Calculations on V8Mo (space group #139) with MACE-MPA-0 (machine-learned potential) yield an energy of formation of -0.03 eV per atom.
Calculations on GaB2N2P (space group #156) with PET-OMAD-S (machine-learned potential) yield an energy of formation of -0.41 eV per atom.
With r2SCAN, we obtain for Sc3In3SnSe8 (space group #166) (at a pressure of 2 GPa) a density of states within about 0.4 eV of the Fermi level of 0.195 states/eV per atom.
With TM, we obtain for Y2AuPd3 (space group #99) (remark: doubtful) a density of states within about 0.2 eV of the Fermi level of 0.443 states/eV per atom.
Calculations on chalcopyrite cadmium tin arsenide (+2% axial strain in the [100] direction) with optPBE-vdW yield a volume of 30.1 Å³ per atom.
With TM, we obtain for Ti3Cu2In3 (space group #189) (+1.6% biaxial strain in (0001), no Poisson relaxation) a density of states within about 0.2 eV of the Fermi level of 0.740 states/eV per atom, a spin polarisation near the Fermi level of -37.87 % and a largest spin moment on one atom of 0.178 μB.
Calculations on GeClF3 (space group Cmc21) (at 3 GPa) with optB88-vdW yield a theoretical band gap of 4.01 eV.
Calculations on Ti5W2 (space group #139) with PET-OMat-S (machine-learned potential) yield an energy of formation of 0.04 eV per atom.